DFT results

r²SCAN predicts that MnP4 [Cc] has a bulk modulus of 144 GPa.
rev-vdW-DF2 gives ScTeI [Pmmn, #59] a volume of 33 Å³/atom.